When Cs2BrCl (space group Fm-3m) is calculated with GGA-PBE, the electron effective mass m* is 0.34 m0.